Computed values

With r2SCAN+rVV10, we obtain for Ba2LaGeS5 (No. 36) a mean atomic volume of 27.5 Å^3/atom.
With r²SCAN, we obtain for Sr2Rh6P5 (No. 139) a mean interband ε″ (800–2500 nm) of 25.